Calculations on CuRhCo₆Ta₄ [Cm] (under 3 GPa) with GGA-PBEsol yield a net spin moment of 0.2 μB/atom.
Calculations on Ni₂K₂Cs₄O₅ [C2/m] with r²SCAN yield a net spin moment of 0.0 μB/atom.
With GGA-PBE, we obtain for Ni₃Co₃FeMn [P4mm] a net spin moment of 1.5 μB/atom.
With optB88-vdW, we obtain for V₂FeAuO₇ [C2] a net spin moment of 0.5 μB/atom.
With GGA-PBEsol, we obtain for AlRuLa₂O₆ [I4/m] ((001)-plane biaxial strain: +0.5%) a net spin moment of 0.1 μB/atom.
With GGA-PBEsol, we obtain for TlZnGd [P6₃/mmc] a net spin moment of 2.5 μB/atom.
Experimentally, BiFeO3 (perovskite) has a saturation moment per atom of 0.01 μB (in a saturating field, 5 K, weak ferromagnetism of canted antiferromagnet, epitaxial film, SQUID magnetometry). With mBJ, we obtain for rhombohedral BiFeO3 [R3c] (at 7.5 GPa) a net spin moment of 0.0 μB/atom.
Calculations on NbVO₄ [I4̄m2] ((001)-plane biaxial strain: -1%) with GGA-PBE yield a net spin moment of 0.3 μB/atom.
Calculations on Ni₃Mn₃AsP₂ [P6̄] with MS2 yield a net spin moment of 0.8 μB/atom.
With GGA-PBE, we obtain for Fe₃Mo₃ZrSi₆ [Cmm2] (under 10 GPa) (remark: not the ground state) a net spin moment of 0.5 μB/atom.
With RPBE, we obtain for Ni₂FeMn [Pmmm] ((100)-plane biaxial strain: +2%) a net spin moment of 1.9 μB/atom.
With GGA-PBEsol, we obtain for FeRuBi₂O₆ [R3] ((0001) plane strained biaxially by -1.5%, remaining dimensions unchanged) a net spin moment of 0.4 μB/atom.
With PBE+D3(BJ), we obtain for Ti3ReS8 [P-6m2] a net spin moment of 0.0 μB/atom.
Calculations on karelianite (vanadium trioxide) ((101̄0) plane strained biaxially by -3%, remaining dimensions unchanged) with GGA-PBEsol yield a net spin moment of 0.4 μB/atom.
With r2SCAN+rVV10, we obtain for brucite-type H₂CoO₂ a net spin moment of 0.6 μB/atom.
With GGA-PBEsol, we obtain for FeMn₃Sb₄ [P2/m] a net spin moment of 1.4 μB/atom.
Calculations on hexagonal VBaSe₃ ((0001)-plane biaxial strain: +3%) with GGA-PBE yield a net spin moment of 0.2 μB/atom.
Calculations on NiCo₅HfGe₆ [Cmm2] (under 10 GPa) with WC yield a net spin moment of 0.0 μB/atom.
Calculations on PtCo₃Fe₄ [Cmmm] (ε_[010] = -1%, uniaxial) with GGA-PBE yield a net spin moment of 2.1 μB/atom.
Calculations on Co₅Ru [C2/m] ((100)-plane biaxial strain: -3%) with LDA (VWN) yield a net spin moment of 0.9 μB/atom.
With r²SCAN, we obtain for VMoO₅ (vanadyl molybdate) [P4/n] ((001) plane strained biaxially by +2.4%, remaining dimensions unchanged) a net spin moment of 0.1 μB/atom.
Calculations on W₂NiLi₂O₈ [P1̄] ((010)-plane biaxial strain: -0.5%) with LDA+U yield a net spin moment of 0.2 μB/atom.
Calculations on FeY₃O₆ [Cmc2₁] with r²SCAN yield a net spin moment of 0.5 μB/atom.
With r²SCAN, we obtain for MnHfGe [P6̄2m] (ε_[0001] = +1.5%, uniaxial) a net spin moment of 0.9 μB/atom.